Simulation summary

| Crystal | Case | Theory | Remark | Overall barrier including desorption (largest rise from any state to a later one) [eV] |
|---|---|---|---|---|
| α-cristobalite SiO2(101) with a single-silanol density of 4.9 × 10^14 cm⁻² | etch step (*O)3Si(OH) + HF(g) + NH3(g) → (*O)2SiF(OH) + *OH + NH3(g) (HF breaking the Si-O back bond, with NH3 as the proton's relay), simulation cell with a 1.63 nm² cross-section parallel to the surface | r2SCAN+rVV10 | this method missed its lab check on barriers; a barrierless path may exist; a better way to the gas may need less; a higher saddle may lie on the way; other bonds change too; the saddle covers only a later part of the step | 1.79 |